Formula & Symmetry & Case & Functional & Calculated VBM–CBM gap [eV] \\
\hline
InAlO3 & R3m & +1.5% uniaxial strain along [11-20] & HSE06 & 3.8 \\